hybrid DFT (HSE06) predicts that a (010)-oriented Mo3 Si4 Zr2 surface in P2₁/c, #14 (10.1 Å film) has a calculated energy gap of 0.00 eV. HSEsol predicts that the (110) surface of Ta2MoPd in P4/mmm (6.9 Å film) has a calculated energy gap of 0.00 eV. HSE06@PBE gives I6 K2 Sn1 in P2₁/c, #14 a calculated energy gap of 1.61 eV. hybrid DFT (HSE06) gives a (101) film of FePt4Pd (about 11 Å thick, with Co for the outermost Pt) a calculated energy gap of 0.00 eV. DFT (r2SCAN) predicts that a thin (110)-oriented layer of Ga3 Rh1 Sc4 (about 9 Å thick, with Al for the outermost Ga) has a calculated energy gap of 0.00 eV. hybrid DFT (HSE06) predicts that the (101) surface of LaPd4In2 in I4/mmm (8.7 Å film) has a calculated energy gap of 0.00 eV. hybrid DFT (HSE06) predicts that Ag4 Bi1 Mg4 Sb3 in I4mm, #107 has a calculated energy gap of 0.00 eV. hybrid DFT (HSE06) predicts that a (010)-oriented Mo3 Ti4 surface in Cm, #8 (6.3 Å film) has a calculated energy gap of 0.00 eV.